triclinic C4H12I4N2 [P-1, triclinic], external pressure of 1.5 GPa | DD-r2SCANH | calculated VBM–CBM gap: 3.42 eV
cubic barium uranium lead oxide (Ba2UPbO6) [Fm-3m, cubic] | PBEsol | lattice parameter along the a axis: 8.909 Å | crystallographic density Dx: 7.665 g cm⁻³ | average nearest-neighbour interatomic distance: 2.316 Å
orthorhombic ScPtAuCu intermetallic [Pmmm, orthorhombic], +2.25% equibiaxial strain in (001), other strain components zero | HSE06 | near-Fermi-level density of states (DOS, window half-width ≈ 0.2 eV): 0.466 states/eV per atom | average band velocity magnitude at EF: 5.721 10⁵ m/s
tetragonal BeSnSi2As4 [I-4, tetragonal] | r²SCAN | ΔHf: 0.05 eV/atom
CrAl12 [Im-3] | AM05 | near-Fermi-level density of states (DOS, window half-width ≈ 0.4 eV): 0.406 states/eV per atom
orthorhombic europium cobalt rhodium phosphide (EuCoRh4P2) [Immm, orthorhombic] | r²SCAN | near-Fermi-level density of states (DOS, window half-width ≈ 0.2 eV): 0.907 states/eV per atom | electron spin polarization in an energy window around EF: 31.70 % | largest local spin magnetic moment μ_spin: 6.678 Bohr magnetons
monoclinic MgBeSnPbAs4 [C2, monoclinic], C2 atomic arrangement | SCAN0 (remark: doubtful: it includes the strain energy of another functional's geometry) | total energy with respect to the I-4-ordered phase: -4.940 meV/atom
trigonal yttrium nickel oxide (YNi2O6) [P-31m, trigonal] | PET-OMat-S (machine-learned potential) | B0: 152 GPa